[MS-B86bl] SrNi2GaSi (P4/nmm): density of states within about 0.4 eV of the Fermi level = 0.662 states/eV per atom
[DFT (PBEsol)] tetragonal CdGa2Ti (P4/mmm, #123): formation energy = -0.28 eV/atom